Mo2Se [P-3m1]; GFN1-xTB (tight binding) (remark: doubtful: it relaxed to a cell whose proportions differ from the given one's by over 8%); frequency of the lowest Γ-point optical mode (negative values denote imaginary frequencies) -75.18 cm^-1
Co7PdNi2 [P3m1]; SevenNet-l3i5 (machine-learned potential); frequency of the lowest Γ-point optical mode (negative values denote imaginary frequencies) 38.91 cm^-1
La6PAs5 [C2/m]; PET-MAD-S 1.6 (machine-learned potential); frequency of the lowest Γ-point optical mode (negative values denote imaginary frequencies) 90.86 cm^-1
SrScNi2Ga2 [P-3m1]; PBEsol; frequency of the lowest Γ-point optical mode (negative values denote imaginary frequencies) 84.83 cm^-1